Calculated properties

According to DFT-r2SCAN, a (001) slab of orthorhombic Sr2Cu3 in Cmcm (top layer Sr2Cu3, then Sr2Cu3) has a work function of 2.83 eV. At the DFT-r2SCAN level, a (0001) slab of hexagonal ZrPt3Al2 in P6_3/mmc (top layer half a plane of Pt, then Al) shows a work function of 4.44 eV. According to DFT-r2SCAN, a (001) slab of orthorhombic Ba3Pt4In4 in Immm (top layer BaPt2, then Ba) has a work function of 3.12 eV. At the DFT-r2SCAN level, a (20-1) slab of monoclinic Sc2Mn3Ru in C2/m (top layer Sc, then Mn) shows a work function of 3.79 eV.